Simulation summary

[HSE06 hybrid DFT] c-boron nitride, (V_N–C_B) defect complex, charge +1, spin 1/2, about C3v symmetry, nucleus: B with 4 N at 1.56 Å, 3.7 Å from the atom with the most spin, mean of 3 alike: nuclear quadrupole coupling constant of ¹¹B = 0.12 MHz, Voronoi spin population of the atom = 0.002 electrons, spin-up minus spin-down s occupation in the atom's PAW sphere = 0.001 electrons, p-projected spin magnetization within the atom's PAW sphere = 0.001 electrons